Computed values

We ran r²SCAN+DMFT at 600 K with no U on the anions and a fixed double counting on Co3Mn3Sb4Te2 (space group No. 164) (double counting: fixed, bands: r2scan, kelvin: 600, wavelength: 5000) and found that its paramagnetic gap from the DMFT optics calculation is 0.0 eV, its 5000 nm optical reflectivity within DMFT is 82 %, its optical absorption coefficient α at λ = 5000 nm (DMFT) is 24.8 per μm, its optical spectral weight ratio SW_DMFT/SW_band (0.5 eV cutoff) is 69 %, its α_sol (flat surface, DMFT) is 46 % and its visible light transmittance of a 10 nm metal film (DMFT) is 26 %. When hexagonal ZnIn2S4 (space group P-3m1) is calculated with DD-r²SCANH with spin-orbit coupling, the calculated electronic band gap is 1.35 eV. Measurements on ZnIn2S4 (phase not stated) find a band gap of 2.6 eV (single crystal, photoelectric measurements).